Calculated properties

compound; space group; case; method; position of the first maximum in the first derivative of the full-core-hole O K-edge XAS spectrum [eV]; full-core-hole first-peak position in O 1s XAS [eV]; full-core-hole (FCH) O 1s photoabsorption cross section at the lowest-energy peak [Mb]; O K-edge XAS energy at maximum intensity, E_max (FCH) [eV]
SrSeO₄; I4₁/a, #88; element: O, hole: whole; r²SCAN, with a whole hole; 531.8; 532.2; 1.935; 532.2
Hg2PO3F; Ibam; element: O, hole: whole; r²SCAN, with a whole hole; 532.2; 532.8; 0.431; 536.9
BaMnP₂O₇; P2₁/c, #14; element: O, hole: whole; r²SCAN, with a whole hole; 535.2; 537.1; 1.723; 537.1
SrBi₂O₆; P-31m, #162; element: O, hole: whole; r²SCAN, with a whole hole; 529.5; 530.0; 1.047; 535.3